Calculated properties

PtC10N2H8Cl2F2 (P-1) by r²SCAN + spin-orbit coupling → valence-band spin splitting Δv 0.00 meV, spin-splitting parameter α of the valence band 0.00 eV Å, spin-orbit-induced spin splitting in the conduction band 0.00 meV, spin-splitting parameter α of the conduction band 0.00 eV Å